Compound, Symmetry, Case, Functional, Calculated direct band gap [eV]
CaCd2ZnTe4, R3m, -, HSE06, 1.815
Mg3Zn3S5Se, "P3m1, #156", -, PBE0, 3.643
RbLiZnO2, I-4m2, -, GGA-PBEsol, 2.275
K3RbGe2As4, "Cm, #8", uniaxial strain ∥ [100]: +2%, DD-r²SCANH, 2.171